First-principles data

Crystal	Case	Functional	Remark	Infrared intensity (per cell, summed over both in-plane directions) [km/mol]
amorphous SiO2 with a surface OH density of 4.1 nm⁻²	band of the symmetric Mo-Cl stretch of Cl bonded to Mo (one mode per cell) at the reacting site after the step O-H* + O-MoOCl3* → (O)2MoOCl2* + HCl (earlier: MoOCl4 binds at O-H and loses Cl as HCl), cell area 1.5 nm²	DFT-PBEsol	not checked against measurements; one small patch, and a learned potential made the glass; another conformer than in r2SCAN+rVV10; the product may have lower forms; less sure, as it couples to atoms that were held; rough, from few k-points	83